Calculated properties

## amorphous mixed oxide of indium, gallium and zinc in the atomic proportions 4:2:3, O atom (bonded to 2 In and 1 Zn; 2.64 Å from the defect) at interstitial H (charge -1; as H on metal; nearest metals Zn at 1.8 Å, In at 1.9 Å, Zn at 3.0 Å, Zn at 3.1 Å and In at 3.2 Å)
LAK on r2SCAN geometries results
remark: such values missed their lab check; a learned potential made the glass; usually not the lowest form at this charge
oxygen-17 quadrupolar coupling C_Q: 4.40 MHz

## amorphous mixed oxide of indium, gallium and zinc in the atomic proportions 1:1:2, O atom (neighbours Zn at 1.95 Å (which has 4 O), In at 2.18 Å (6 O), In at 2.20 Å (4 O), In at 2.23 Å (5 O); 2.85 Å from the defect) at an O vacancy holding two H (charge 0; as two H on metals; the missing O was bonded to 2 In and 2 Zn; nearest metals Zn at 1.8 Å, In at 2.2 Å, In at 2.4 Å, Zn at 3.0 Å and Ga at 3.4 Å)
LAK on r2SCAN geometries results
remark: such values missed their lab check; a learned potential made the glass
oxygen-17 quadrupolar coupling C_Q: 1.68 MHz
EFG tensor asymmetry: 0.36

## amorphous Ga-Zn oxide (Ga:Zn = 1:5), O atom (bonded to 4 Zn at 1.91 to 2.04 Å), defect-free, quenched sample 2
r2SCAN with semicore states results
remark: such values missed their lab check; a learned potential made the glass
oxygen-17 quadrupolar coupling C_Q: 2.10 MHz

## amorphous indium-gallium oxide (3:1 In:Ga), O atom (bonded to 1 In and 2 Ga at 1.84 to 2.22 Å), non-defective cell, melt-quench realization 4
r2SCAN with semicore states results
remark: such values missed their lab check; a learned potential made the glass
oxygen-17 quadrupolar coupling C_Q: 5.43 MHz

## amorphous mixed oxide of indium, gallium and zinc in the atomic proportions 10:1:1, O atom (bonded to 3 In; 3.26 Å from the defect) at interstitial H (charge +1; as a hydroxyl; nearest metals In at 2.5 Å, In at 2.7 Å, Zn at 2.7 Å, In at 2.9 Å and In at 3.1 Å)
r2SCAN meta-GGA results
remark: such values missed their lab check; a learned potential made the glass
oxygen-17 quadrupolar coupling C_Q: 5.28 MHz
EFG tensor asymmetry: 0.06

## low-density non-crystalline InGaZnO4 (mass density 5.24 g/cm³), O atom (bonded to 4 In; 3.52 Å from the defect) at an O vacancy holding two H (charge 0; as two H on metals; the missing O was bonded to 2 In and 2 Zn; nearest metals In at 1.9 Å, In at 2.2 Å, Zn at 2.3 Å, Zn at 2.3 Å and Ga at 3.4 Å)
HSE06 on r2SCAN geometries results
remark: such values missed their lab check; a learned potential made the glass
oxygen-17 quadrupolar coupling C_Q: -2.34 MHz

## amorphous In-Ga-Zn oxide (In:Ga:Zn = 2:2:1), O atom (bonded to 1 In and 2 Ga at 1.84 to 2.17 Å), defect-free, quenched sample 7
r2SCAN with semicore states results
remark: such values missed their lab check; a learned potential made the glass
oxygen-17 quadrupolar coupling C_Q: 5.35 MHz

## amorphous In-Ga-Zn oxide (In:Ga:Zn = 3:2:1), O atom (bonded to 2 In and 1 Ga at 1.83 to 2.11 Å), defect-free, quenched sample 2
r2SCAN meta-GGA results
remark: such values missed their lab check; a learned potential made the glass
oxygen-17 quadrupolar coupling C_Q: 5.25 MHz
EFG tensor asymmetry: 0.24

## amorphous In-Zn oxide (In:Zn = 1:1), O atom (bonded to 1 In and 2 Zn at 1.87 to 2.00 Å), defect-free, quenched sample 1
HSE06 on r2SCAN geometries results
remark: such values missed their lab check; a learned potential made the glass
oxygen-17 quadrupolar coupling C_Q: 4.51 MHz

## amorphous mixed oxide of indium, gallium and zinc in the atomic proportions 4:1:1, O atom (bonded to 2 In and 1 Ga; 3.63 Å from the defect) at interstitial H (charge -1; as a hydroxyl; nearest metals In at 2.4 Å, In at 2.5 Å, In at 2.8 Å, In at 2.9 Å and In at 2.9 Å)
HSE06 on r2SCAN geometries results
remark: such values missed their lab check; a learned potential made the glass; it may ionize in a larger cell; metals trap two of the electrons, and in HSE06 such forms are almost never as stable as charge +1; includes a lasting rearrangement of the glass
oxygen-17 quadrupolar coupling C_Q: 4.32 MHz

## amorphous indium-zinc oxide (1:5 In:Zn), O atom (bonded to 1 In and 3 Zn; 3.35 Å from the defect) at an O vacancy (charge +2; the missing O was bonded to 4 Zn; nearest metals Zn at 1.9 Å, Zn at 2.3 Å, Zn at 2.3 Å, Zn at 2.6 Å and Zn at 3.1 Å)
r2SCAN meta-GGA results
remark: such values missed their lab check; a learned potential made the glass
oxygen-17 quadrupolar coupling C_Q: 2.18 MHz
EFG tensor asymmetry: 0.36

## amorphous In-Ga-Zn oxide (In:Ga:Zn = 1:3:6), O atom (bonded to 1 In, 1 Ga and 1 Zn; 3.59 Å from the defect) at interstitial H (charge -1; as a hydroxyl; nearest metals Zn at 2.5 Å, Ga at 2.5 Å, In at 2.6 Å, Zn at 2.6 Å and Zn at 2.9 Å)
r2SCAN meta-GGA results
remark: such values missed their lab check; a learned potential made the glass; metals trap two of the electrons, and in HSE06 such forms are almost never as stable as charge +1; includes a lasting rearrangement of the glass
oxygen-17 quadrupolar coupling C_Q: 4.28 MHz
EFG tensor asymmetry: 0.25

## amorphous mixed oxide of indium, gallium and zinc in the atomic proportions 1:3:2, O atom (bonded to 1 In and 2 Ga; 3.94 Å from the defect) at interstitial H (charge -1; as a hydroxyl; nearest metals Ga at 2.4 Å, Ga at 2.4 Å, In at 2.6 Å, In at 2.6 Å and Ga at 3.0 Å)
LAK on r2SCAN geometries results
remark: such values missed their lab check; a learned potential made the glass; it may ionize in a larger cell; metals trap two of the electrons, and in HSE06 such forms are almost never as stable as charge +1
oxygen-17 quadrupolar coupling C_Q: 5.49 MHz

## amorphous mixed oxide of indium, gallium and zinc in the atomic proportions 1:1:4, O atom (bonded to 1 In, 1 Ga and 1 Zn; 2.79 Å from the defect) at an O vacancy holding one H (charge +1; as H on metal; the missing O was bonded to 1 Ga and 2 Zn; nearest metals Zn at 1.9 Å, Ga at 1.9 Å, Zn at 2.3 Å, Zn at 3.5 Å and In at 3.6 Å)
HSE06 on r2SCAN geometries results
remark: such values missed their lab check; a learned potential made the glass
oxygen-17 quadrupolar coupling C_Q: 5.38 MHz

## amorphous mixed oxide of indium, gallium and zinc in the atomic proportions 2:1:1, O atom (bonded to 3 In and 1 Zn at 2.03 to 2.29 Å), non-defective cell, melt-quench realization 2
r2SCAN meta-GGA results
remark: such values missed their lab check; a learned potential made the glass
oxygen-17 quadrupolar coupling C_Q: 2.07 MHz
EFG tensor asymmetry: 0.85

## amorphous mixed oxide of indium, gallium and zinc in the atomic proportions 1:2:1, O atom (bonded to 2 In and 1 Ga at 1.82 to 2.08 Å), non-defective cell, melt-quench realization 3
r2SCAN with semicore states results
remark: such values missed their lab check; a learned potential made the glass
oxygen-17 quadrupolar coupling C_Q: 4.92 MHz